Calculations on Bi1 Mn1 Nb1 O5 (space group P-1, No. 2) with r2SCAN+U shifted to the HSE06 gap yield a refractive index at 589 nm (at 39° from c) of 2.12, a refractive index at 589 nm (at 32° from b) of 2.13 and a refractive index at 589 nm (at 37° from a) of 2.19.
With r2SCAN+rVV10 shifted to the HSE06 gap, we obtain for C9H15GdO12 (space group Cc) a refractive index at 589 nm (at 21° from c) of 1.57, a refractive index at 589 nm (along b) of 1.91 and a refractive index at 589 nm (at 48° from a) of 1.91.
With r2SCAN shifted to the HSE06 gap, we obtain for Mn2 O4 Se1 Sr2 (space group Pnma, No. 62) a refractive index at 589 nm (along a) of 2.21, a refractive index at 589 nm (along b) of 2.07 and a refractive index at 589 nm (along c) of 2.25.
With r2SCAN+rVV10 shifted to the HSE06 gap, we obtain for C16H12BrN (space group C2) a refractive index at 589 nm (at 12° from a) of 1.75, a refractive index at 589 nm (at 22° from c) of 1.87 and a refractive index at 589 nm (along b) of 1.95.
With r2SCAN shifted to the HSE06 gap, we obtain for Ag1 Cu1 Np2 O8 (space group P-1, No. 2) a refractive index at 589 nm (at 45° from b) of 1.31, a refractive index at 589 nm (at 45° from a) of 2.16 and a refractive index at 589 nm (at 17° from c) of 2.79.
With r2SCAN shifted to the HSE06 gap, we obtain for Ca2 Mg1 N4 Np1 (space group I4/mmm, No. 139) a refractive index at 589 nm (across c) of 2.65 and a refractive index at 589 nm (along c) of 2.66.
With r2SCAN+U+rVV10 shifted to the HSE06 gap, we obtain for Mn2ZrF8·6H2O (space group C2/c, No. 15) a refractive index at 589 nm (at 8° from c) of 1.51, a refractive index at 589 nm (along b) of 1.51 and a refractive index at 589 nm (nearly perpendicular to the bc plane) of 1.52.
Calculations on C22H15NOS (space group P-1, No. 2) with r2SCAN+rVV10 shifted to the HSE06 gap yield a refractive index at 589 nm (at 41° from b) of 1.69, a refractive index at 589 nm (at 17° from c) of 2.11 and a refractive index at 589 nm (at 33° from a) of 2.72.
Calculations on Sr2Mg(BO3)2 (space group R-3m) with r2SCAN shifted to the HSE06 gap yield a refractive index at 589 nm (across c) of 1.76 and a refractive index at 589 nm (along c) of 1.69.
With r2SCAN shifted to the HSE06 gap, we obtain for Li4SnSe4 (space group Pnma) a refractive index at 589 nm (along a) of 2.31, a refractive index at 589 nm (along b) of 2.41 and a refractive index at 589 nm (along c) of 2.48.
With r2SCAN shifted to the HSE06 gap, we obtain for C1 K1 N1 (space group Pmmn, No. 59) a refractive index at 589 nm (along a) of 1.42, a refractive index at 589 nm (along b) of 1.42 and a refractive index at 589 nm (along c) of 1.60. In experiments on C1 K1 N1 (Fm-3m), the refractive index is 1.41 (single crystal, at 589 nm, 298 K). In experiments on C1 K1 N1 (cubic, Fm-3m), the refractive index is 1.41 (at 589 nm).
Calculations on N2 Ni1 Se2 (space group C2/m, No. 12) with r2SCAN+rVV10 shifted to the HSE06 gap yield a refractive index at 589 nm (along a) of 2.42, a refractive index at 589 nm (along b) of 2.40 and a refractive index at 589 nm (perpendicular to the ab plane) of 3.02.
Calculations on K1 O3 Se1 Tl1 (space group P-3m1, No. 164) with r2SCAN shifted to the HSE06 gap yield a refractive index at 589 nm (across c) of 1.94 and a refractive index at 589 nm (along c) of 1.93.
With r2SCAN+U shifted to the HSE06 gap, we obtain for Bi12 Mn1 O20 (space group C2, No. 5) a refractive index at 589 nm (along b) of 2.37, a refractive index at 589 nm (along a) of 2.38 and a refractive index at 589 nm (perpendicular to the ab plane) of 2.41.
With r2SCAN shifted to the HSE06 gap, we obtain for YBiO3 (space group R3c) a refractive index at 589 nm (across c) of 2.26 and a refractive index at 589 nm (along c) of 2.23.
Calculations on LiAgHfCl6 (space group P-31c) with r2SCAN shifted to the HSE06 gap yield a refractive index at 589 nm (across c) of 1.92 and a refractive index at 589 nm (along c) of 1.93.